DFT results

crystal	symmetry	system	method	remark	result	experiment
V5RuGa2	P-4m2	-	rev-vdW-DF2	-	average DOS within approximately ±0.4 eV of the Fermi level 1.034 states/eV per atom	-
TiCoGe	P31m, #157	antimony on the germanium site (next to 6 Co and 3 Ti), 1 in every 9 substituted	PBEsol	doubtful: the cells may be in different spin or electronic states, so their differences needn't come from the stated change	average DOS within approximately ±0.4 eV of the Fermi level 0.774 states/eV per atom; spin polarisation in the vicinity of the Fermi level 0.12 %; M_tot per cell 0.322 μB; largest on-site spin moment 0.349 μB	-
Ba4PBiO	I4mm, #107	antimony on the bismuth site, 1 in every 5 substituted	PBEsol	-	substitution energy E_sub -0.2 eV	-
Sr2Ca2SiGe3N4	Pm, #6	-	HSE06	doubtful: it includes the strain energy of another functional's geometry	heat of formation -0.6 eV atom⁻¹	-
Sc4InAl2N7	Cm, #8	neutral nitrogen vacancy (site 5 of 7), supercell of 42 atoms	r2SCAN+rVV10	-	theoretical largest gap near EF 1.195 eV; theoretical ε(lowest unoccupied) − ε(highest occupied) 0.000 eV	-
Ir3B2	Fdd2, #43	neutral interstitial helium, 30-atom simulation cell, Ir-rich chemical potentials	LDA	doubtful: it includes the strain energy of another functional's geometry	ΔEf 3.4 eV	-
Sr2Pt2Sn (0 1 0) surface	C2/c, #15	d_slab = 8.9 Å	r2SCAN	-	work function φ 3.1 eV	-
Ga2AsSb	Cm	-	SOGGA11	-	theoretical largest gap near EF 0.297 eV; theoretical ε(lowest unoccupied) − ε(highest occupied) 0.297 eV	GaAs0.5Sb0.5 (alloy, F-43m): band gap = 0.81 eV
CaLaZn	I4mm	-	r2SCAN+SOC	-	average DOS within approximately ±0.2 eV of the Fermi level 0.851 states/eV per atom; average electron speed at the Fermi level 2.861 10⁵ m/s	-
ZrIrCoZn	F-43m	(110) surface, 4.3 Å film	HSE06	-	theoretical energy band gap 0.0 eV	-
Ag3Cu2Al3	P3m1	(11-20) surface, 7.1 Å film	r2SCAN	-	work function φ 4.3 eV	-
La2GdAl3F18	Immm	-	PBEsol	-	net magnetization 0.3 μB per atom	-
Fe3IrSi4	R3, #146	aluminum on the silicon site (next to 6 Fe, 1 Ir and 6 Si), 1 in every 16 substituted	HSE06	doubtful	substitution energy E_sub -0.3 eV	-
Mn2Ge (1 0 0) surface	I4/mmm, #139	d_slab = 8.8 Å	r2SCAN	-	average DOS within approximately ±0.2 eV of the Fermi level 0.655 states/eV per atom; spin polarisation in the vicinity of the Fermi level -42.06 %	-
La8As3PSe4	R-3m, #166	hafnium on the lanthanum site (next to 2 As, 1 P and 3 Se), 1 in every 16 substituted	HSE06	-	average DOS within approximately ±0.4 eV of the Fermi level 0.351 states/eV per atom	-
MnFeB2	I41md, #109	-	SCAN+rVV10	-	average DOS within approximately ±0.4 eV of the Fermi level 0.376 states/eV per atom; spin polarisation in the vicinity of the Fermi level -27.01 %; largest on-site spin moment 2.384 μB	-
HfCo2Ga	Fm-3m, #225	neutral cobalt antisite on the hafnium site, supercell of 32 atoms	PBEsol	-	average DOS within approximately ±0.4 eV of the Fermi level 0.673 states/eV per atom; spin polarisation in the vicinity of the Fermi level 7.36 %; M_tot per cell 10.54 μB; largest on-site spin moment 1.557 μB	-
Cu2Al3	P-3m1, #164	silicon on the aluminum site (6-fold site), 1 in every 18 substituted	r2SCAN	-	substitution energy E_sub 1.1 eV	-
NbRuNiAl	I-4m2	neutral Al vacancy, 32-atom cell	r2SCAN+rVV10	-	average DOS within approximately ±0.4 eV of the Fermi level 0.586 states/eV per atom	-
Lu3NbO7	Cmcm, #63	-	r2SCAN	-	cell volume per atom 13 Å3/atom	-
Ni2FeTaO6	R3, #146	sulfur on the oxygen site (site 1 of 2), 1 in every 24 substituted	r2SCAN	-	M_tot per cell 20 μB; largest on-site spin moment 3.954 μB	-
RhCo8S8	I4/mmm	P substituting for S (5-fold site), 1 in 16	TM	doubtful: it includes the strain energy of another functional's geometry	substitution energy E_sub 0.1 eV	-
VCo7	Fm-3m	neutral Co vacancy (next to 10 Co and 2 V), 32-atom cell	r2SCAN	doubtful	average DOS within approximately ±0.4 eV of the Fermi level 0.793 states/eV per atom; spin polarisation in the vicinity of the Fermi level -64.63 %; M_tot per cell 37.28 μB; largest on-site spin moment 2.063 μB	-
clausthalite (PbSe)	-	hafnium on the lead site, dopant: Hf, 3.7%	DD-r2SCANH	-	theoretical largest gap near EF 1.009 eV; M_tot per cell 0.000 μB; largest on-site spin moment 0.000 μB	undoped PbSe (Fm-3m): band gap = 0.27 eV (approximate)